Computed values

Calculations on the band of the rock of CH3 bonded to N (mixed with the antisymmetric N-C stretch of CH3 bonded to N; the 3rd highest in wavenumber of 3 such; 6 modes per cell) at the reacting site after the step O-H* + HfCp(NMe2)3 → O-Hf(NMe2)3* + CpH on hydroxylated (101) face of α-cristobalite SiO2 with 4.9 OH nm⁻² present as single silanols (computational cell 1.6 nm² in area) with PBEsol (remark: such values missed their lab check in r2SCAN+rVV10; the product may have lower forms) yield a harmonic wavenumber (intensity-weighted mean) of 1030 cm-1.
Calculations on the band of the skeletal bend at CH bonded to two C and Ru (mixed with the bend of CH bonded to two C and Ru; skeletal bend at Ru bonded to two C and 9 Ru; the higher in wavenumber of 2 such; one mode per cell) at the reacting site before the step C5H5* + H* → CpH (earlier: CpH dissociates at a bond to H) on uncovered (0001) face of ruthenium (computational cell 1.0 nm² in area) with rev-vdW-DF2 (remark: such values missed their lab check in r2SCAN+rVV10) yield a harmonic wavenumber of 754 cm-1.